V_O near the orthorhombic Hf0.5Zr0.5O2(100)/amorphous Al2O3 interface, depth 5.9 Å into o-Hf0.5Zr0.5O2 measured from interface 1, 1 Hf + 2 Zr coordination / DFT-HSE06 (remark: one site in one model; a metastable level; the defect moves or rebonds away from this site; this method missed its lab check; includes rebonding) / optical (+1 → +2) transition level above the o-Hf0.5Zr0.5O2 VBM: 2.55 eV / mass-weighted displacement ΔQ between charge states +2 and +1: 13.5 amu^½ Å